DFT results

PBE+U gives triclinic Rb4VO4 in P-1 a cell length a of 6.821 Å, a cell length b of 6.826 Å and a c-axis lattice parameter of 9.869 Å. PBEsol predicts that ScTaO4 in C2/c (on the lattice of YTaO4) has a lowest zone-center optical phonon frequency (negative if imaginary) of 69.88 cm^-1. HSE06@PBE predicts that Mg2CdZnO4 in Pm (-1.6% biaxial strain in the (001) plane) has a calculated minimum direct energy gap of 2.688 eV. r2SCAN predicts that tetragonal PdCo2MnNi4 in P-4m2 has a total magnetic moment per atom of 1.31 Bohr magnetons per atom. LDA gives Ga2O2Se in I4/mmm an average volume per atom of 12.9 Å^3/atom. In experiments on CaH2 (Pnma), the formation enthalpy is -192.5 kJ/mol (298 K). PET-OMat-S (machine-learned potential) predicts that Ni2In-type CaH2 in P63/mmc has a formation energy per atom of -0.53 eV per atom. AM05 gives orthorhombic Ba2YTaF12 in C222 (uniaxially strained by +2% along [010], zero transverse strain) a calculated E_gap of 4.78 eV. MACE-MPA-0 (machine-learned potential) predicts that NiHfTa2O8 in P2 has a lowest zone-center optical phonon frequency (negative if imaginary) of 86.93 cm^-1. r2SCAN+rVV10 gives hexagonal Mg14AgSb in P-6m2 an electronic density of states near the Fermi level (within about 0.4 eV) of 0.347 states/eV per atom. PET-OMat-S (machine-learned potential) predicts that Sc2AlAs3 in Immm has a formation energy per atom of -0.90 eV per atom. PBE+U predicts that rhombohedral K2MnSi3O9 in R3 has a cell length a of 9.968 Å and a c-axis lattice parameter of 15.02 Å. r2SCAN+rVV10 gives tetragonal CaMn2Pb2 in I4/mmm (ferromagnetic configuration) a calculated E_gap of 0.00 eV. PBEsol predicts that Ge5SiN8 in R-3m (+1% biaxial strain in the (10-10) plane) has a calculated minimum direct energy gap of 1.960 eV. PBE predicts that AlSbFe2O6 in R3 (remark: doubtful: the gap is so narrow that the bands may be inverted) has a me* of 6.05 mₑ. In experiments on ZrFe2 (Fd-3m), the formation enthalpy is -75 kJ/mol. PBE predicts that C15 ZrFe2 in Fd-3m has a formation energy per atom of -0.27 eV per atom. LDA (VWN) predicts that orthorhombic Cu2AuAg in Pmm2 (biaxially strained by +1% in the (001) plane, cell otherwise fixed) has a calculated E_gap of 0.00 eV.